DFT results

Ca2LaGaN in P4/mmm by PBEsol => minimum optical phonon frequency ω_min at the Γ point (imaginary modes negative) 54.59 cm-1
rhombohedral ordered PbGe0.5Sn0.5 in R-3m, no. 166 by r²SCAN => volume 35.3 A^3/atom
tetragonal La1 Os1 Si3 in I4mm, no. 107 by PBEsol => heat of formation -0.70 eV per atom
tetragonal Br2 H4 Mo1 Rb2 in I4/mmm, no. 139 by r²SCAN => heat of formation -0.43 eV per atom
TaP4 in C2/c by r²SCAN => volume 17.3 A^3/atom
orthorhombic ordered In0.2Al0.8P0.6As0.4 in Imm2, no. 44, -1.2% biaxial strain in the (001) plane by HSE06 => minimum optical phonon frequency ω_min at the Γ point (imaginary modes negative) 68.39 cm-1
cubic Cu1 V1 in Pm-3m, no. 221 by HSE06 => computed Eg 0.00 eV
Cs2SeF2Cl4 in I4/mmm, +2.25% uniaxial strain along [110] by PBEsol => minimum optical phonon frequency ω_min at the Γ point (imaginary modes negative) -29.89 cm-1, one-third of the trace of the high-frequency dielectric tensor 3.022, polarization-averaged long-wavelength refractive index 1.738
Na2AcYS4 in P2/m, at 6 GPa by M06-SX => computed Eg 3.34 eV
InGa5NP4As in R3 by GFN1-xTB (tight binding) => volume 21.4 A^3/atom
monoclinic Pd1 Si2 Zr2 in C2/m, no. 12 by r2SCAN+SOC => volume 17.0 A^3/atom
MgZr4InC2 in P-6m2 by r²SCAN => DOS near EF (about ±0.2 eV) 0.542 states/eV per atom